Computed values

OZn, As at the Zn position (As$_\text{Zn}$), charge +1; r2SCAN + T-matrix (remark: not checked against measurements; the defect's scattering is probably a little low; a charged defect's resonance can depend on the cell's size); lowest resonant phonon-scattering frequency (sharp or broad, from the scattering phase shifts) 2.0 THz
bilayer of α-In2Se3-type Al2Se3 (fourfold side down) on α-In2Se3-type Al2Se3 (fourfold side up) in AcBbA BaAcB stacking, sites lettered from the bottom, anions in capitals; optB86b-vdW (remark: not checked against measurements; sensitive to the choice of valence shells); interlayer spacing between the facing atomic planes 3.317 Å
O vacancy in the near-interface region of the SiO$_{2}$/4H-SiC stack with polar interfaces, model 3, 1.1 Å into the amorphous SiO2 from interface 1, the Si face, (0001), of 4H-SiC against SiO2, at a site bonded to 2 Si; r2SCAN (remark: one site in one model; shallow levels aren't counted); stable charge with the Fermi level at the VBM of 4H-SiC 2 e; stable charge with the Fermi level at the CBM of 4H-SiC 0.00 e
HfO$_{4}$Zr (Pc, monoclinic), Si at the Hf position paired with Sc at the Hf position (Si$_\text{Hf}$–Sc$_\text{Hf}$), polar orthorhombic phase, Hf and Zr in alternate (001) planes, charge 0, spin 1/2, about C1 symmetry, nucleus: Zr with 7 O at 2.01 to 2.50 Å, 2.5 Å from the atom with the most spin; HSE06 (remark: a lower, rearranged state exists; the isotropic part is numerically unsure by about 3 MHz; the isotropic part lacks core polarization); principal ⁹¹Zr hyperfine value (smallest in size) 1.69 MHz; principal ⁹¹Zr hyperfine value (middle in size) 2.68 MHz; principal ⁹¹Zr hyperfine value (largest in size) 2.82 MHz
α-Al$_{2}$O$_{3}$, Rh at the Al position (Rh$_\text{Al}$), charge +2, spin 1, about C1 symmetry, nucleus: O with 3 Al at 1.88 to 2.03 Å and 1 Rh at 1.94 Å, 1.94 Å from the atom with the most spin; PBEsol on HSE06 geometries (remark: the sign means little, as η is near 1); quadrupole coupling eQVzz/h of ¹⁷O -4.81 MHz
amorphous In-Ga mixed oxide with a molar In-to-Ga ratio of 1:2, O atom (bonded to 1 In and 2 Ga; 2.50 Å from the defect) at an O vacancy (charge +2; the missing O was bonded to 3 Ga; nearest metals Ga at 1.8 Å, Ga at 2.1 Å, Ga at 2.8 Å, In at 3.1 Å and Ga at 3.5 Å); HSE06 on r2SCAN geometries (remark: such values missed their lab check; a learned potential made the glass); quadrupole coupling C_Q of ¹⁷O 3.70 MHz
amorphous InGaZnO4 of low density (4.75 g/cm³), Zn atom (bonded to 4 O; 2.66 Å from the defect) at interstitial H (charge -1; as a hydroxyl; nearest metals In at 2.5 Å, Zn at 2.7 Å, Zn at 2.7 Å, In at 3.6 Å and Ga at 3.6 Å); HSE06 on r2SCAN geometries (remark: such values missed their lab check; a learned potential made the glass; metals trap two of the electrons, and in HSE06 such forms are almost never as stable as charge +1); quadrupole coupling C_Q of ⁶⁷Zn 12.9 MHz
IrSi (Pnma), Ag on Si's site, rich limits set by the pure elements or spontaneous vacancies, ignoring other compounds; optB86b-vdW on r2SCAN geometries (remark: not checked against measurements); solution energy (Ir-rich, Ag from bulk Ag) 2.07 eV; solution energy (Si-rich, Ag from bulk Ag) 3.37 eV
bond-breaking step HCOOH* → COOH* + hydrogen adatom on molybdenum (110) with a preadsorbed CO density of 10.7 nm⁻², 1.12 nm² cell; r2SCAN+rVV10//rev-vdW-DF2 (remark: not checked against measurements); reaction energy (each species adsorbed separately) -0.58 eV
amorphous In-Ga mixed oxide with a molar In-to-Ga ratio of 2:1, In atom (bonded to 4 O and 1 H; to 5 O without the defect; 1.90 Å from the defect) at interstitial H (charge -1; as H on metal; nearest metals Ga at 1.7 Å, In at 1.9 Å, In at 2.9 Å, In at 3.2 Å and Ga at 3.6 Å); HSE06 on r2SCAN geometries (remark: such values missed their lab check, which had only other elements; a learned potential made the glass; usually not the lowest form at this charge); quadrupole coupling C_Q of ¹¹⁵In 279 MHz
hydrolysis of the Al–O bond in the Al2O3 cluster model AlCl2(H2O)-OAl(OH)2(H2O) by H2O in aqueous solution, extra explicit H2O: 3, medium: pure water, reaction: hydrolysis; ωB97M-V/C-PCM//B3LYP-D4 (remark: this method missed its lab check; the change with temperature is unreliable; the metal has fewer neighbors than in many solids, so may react far more easily than its film; the metal may hold too few waters; ωB97M-V's barriers on metals are below measured ones; forms with a further bridge, which can be much lower, were left out); log10 of the Eyring rate per bond in s⁻¹ (80 °C, in pure water) 4.6; log10 of the Eyring rate per bond in s⁻¹ (160 °C, in pure water) 6.2
amorphous In-Ga mixed oxide with a molar In-to-Ga ratio of 1:5, O atom (bonded to 1 In and 2 Ga at 1.81 to 2.22 Å), defect-free, quenched sample 3; LAK on r2SCAN geometries (remark: such values missed their lab check; a learned potential made the glass); quadrupole coupling C_Q of ¹⁷O -1.54 MHz
a single Ir adatom on Al(111) under 1.5% of biaxial compression; PBEsol (remark: the same calculation in r2SCAN+rVV10 missed its lab check on metal adatoms); adsorption energy from the free atom (negative if bound) -7.493 eV
Ge, C on a lattice site paired with C on a lattice site (C$_\text{Ge}$–C$_\text{Ge}$), net spin 0 μB at charge 0 and 1 μB at charge -1; DD-r2SCAN (remark: the pair isn't bound at some charges; from an extrapolated curve; such values missed their lab check); relaxation energy (charge 0, from the geometry of charge -1) 0.49 eV; relaxation energy (charge -1, from the geometry of charge 0) 0.91 eV
Ge–Ge bond cleavage in GeH(GeH$_{3}$)$_{2}$-GeH$_{3}$ (Ge cluster model) by H2O, assisted by H$_{3}$PO$_{4}$, in aqueous solution, 3 further explicit waters, etchant at 1 mol/L, direct path with no adduct; r2SCAN-D4/SMD//B3LYP-D4 (remark: this method missed its lab check; rough, as its top isn't a saddle; ωB97M-V's barriers for Ge and SiGe are far above those from measured etch rates); Gibbs energy barrier at 25 °C (largest rise from the reactants or any minimum reached first) 186.1 kJ/mol; log10 of the Eyring rate per bond in s⁻¹ (25 °C, 1 mol/L of etchant) -19.8
reaction Rh(CH2CHCHCH2)(Cp)* → Rh(CH2CHCHCH2)* + (Cp)* on Rh(100); harmonic transition-state theory on r2SCAN+rVV10//rev-vdW-DF2 (remark: the same calculation in rev-vdW-DF2 missed its lab check on barriers; an adsorbate's ring lies on the surface, and has nearly left its metal; it probably has a faster way to split); log10 of the forward rate constant in s⁻¹ (200 °C) 4.5; log10 of the forward rate constant in s⁻¹ (300 °C) 6.0; log10 of the forward rate constant in s⁻¹ (400 °C) 7.0
free-standing Hf$_{0.5}$Zr$_{0.5}$O$_{2}$ slab (parent phase: monoclinic P21/c, orientation: (001), cation layers: 6), Hf and Zr in alternate planes, 2×1 cell, bare, doped with 2 Ga for Hf and 1 O vacancy per 53 Å² cell, dopants in the middle layers; r2SCAN on r2SCAN+rVV10 geometries (remark: not checked against measurements; the doped film is only metastable); solution energy (taking up β-Ga2O3 and giving off monoclinic HfO2) 0.829 eV per Ga
excess W atom in non-crystalline Al$_{3}$O$_{3}$N, charge 0, mean over cells; HSE06 on r2SCAN geometries (remark: not checked against measurements; a learned potential made the glass; charge or spin leaves the guest in some cells; an electronic state is unsure; a lower path may be missing); barrier to migrate 10 Å from its lowest site 4.41 eV
free-standing Hf$_{0.5}$Zr$_{0.5}$O$_{2}$ slab (parent phase: monoclinic P21/c, orientation: (001), cation layers: 6), Hf and Zr in alternate planes, 2×1 cell, bare, doped with 2 Nd for Hf and 1 O vacancy per 53 Å² cell, dopants in the middle layers; LDA on r2SCAN+rVV10 geometries (remark: not checked against measurements); solution energy (taking up hexagonal Nd2O3 and giving off monoclinic HfO2) 0.310 eV per Nd
tetragonal O$_{3}$SrTi (I4/mcm, tetragonal), Os at the Ti position (Os$_\text{Ti}$), net spin 3 μB at charge +1 and 2 μB at charge 0; HISS + one-dimensional multiphonon theory with HSE06 coupling (remark: depends on the cell's size; may include a distortion of the host itself; from an extrapolated curve; such values missed their lab check badly, and real capture can be far faster); direct multiphonon capture cross-section at 300 K (electron capture at charge +1) 1.4e-14 cm²
free-standing (101) slab of tetragonal (P42/nmc) Hf$_{0.5}$Zr$_{0.5}$O$_{2}$ with 6 cation layers, indexed on a 3.6 × 3.6 × 5.2 Å cell, Hf and Zr in alternate planes, 1×2 cell, bare, doped with 1 Si for Hf per 90 Å² cell, dopants in the second cation layer at the face with the lower vacuum level before doping; r2SCAN+rVV10 (remark: not checked against measurements); solution energy (taking up α-cristobalite and giving off monoclinic HfO2) 0.541 eV per Si; change on doping in the vacuum-level step (face with the higher vacuum level before doping minus face with the lower vacuum level before doping) 0.19 eV
amorphous SiO$_{2}$ slab bearing 4.1 OH per square nanometer of surface, band of the O-H stretch of hydrogen-bonded OH bonded to Si (the highest in wavenumber of 3 such; one mode per cell) at the reacting site after the step O-H* + SiMe3(NC4H8) → O-SiMe2(NC4H8)* + CH4, 1.5 nm² cell; r2SCAN+rVV10 (remark: not checked against measurements; one small patch, and a learned potential made the glass; the product may have lower forms); infrared intensity (per cell, field normal to the surface) 12 km/mol
the reaction Al(acac)Cl2* → AlCl2* + acac* on Al/Cu-terminated θ-CuAl2(101), acac: acetylacetonate; harmonic transition-state theory on RPBE//rev-vdW-DF2 (remark: DFT didn't follow the whole path; the reactant is unbound in this method, so this means little); log10 of the forward rate constant in s⁻¹ (200 °C) 13.0; log10 of the forward rate constant in s⁻¹ (300 °C) 13.1; log10 of the forward rate constant in s⁻¹ (400 °C) 13.1
Pt transport along the coincidence interface of Rh(111) with SiO$_{2}$(0001) (α-quartz, O-terminated), matched at 13:4 surface cells, rotated by 13.9°, SiO2 strained by -1.5% and -1.5%; RPBE (remark: the same calculation in r2SCAN missed its lab check; an idealized interface); segregation energy from its most stable site in bulk Rh (negative if bound) -0.17 eV